Simulation summary

We ran DFT-r2SCAN on La2Ru3Ge5 (Ibam) and found that its average vacancy-set energy is 1.62 eV.